Formula  System  Functional  Remark  Reaction barrier referenced to the separately adsorbed reactants [eV]
reaction Ru(cod)(CO)3* + O* → Ru(CO)3* + cyclo[CH(O)CH2CH2CHCHCH2CH2CH]* on Ru(0001)  cod: 1,5-cyclooctadiene  optB88-vdW//rev-vdW-DF2  the same calculation in rev-vdW-DF2 missed its lab check; a ligand is bound by another atom than usual; the barrier may be too low, as DFT didn't follow the whole path; a much lower path may exist; only an estimate, as no saddle converged  3.70